Computed values

[r2SCAN meta-GGA] Ta at the Σ3 (112)[1-10] symmetric tilt grain boundary in fcc Rh, substituting for Rh, 5.65 solute atoms per nm² (remark: the solute's site lies off the boundary plane): nearest-neighbour Ta–Rh spacing (minimum) = 2.68 Å, min. Ta-Ta interatomic distance, d_min = 2.69 Å, Bader charge of the Ta solute = 1.36 e, expansion normal to the boundary relative to the clean boundary = 0.10 Å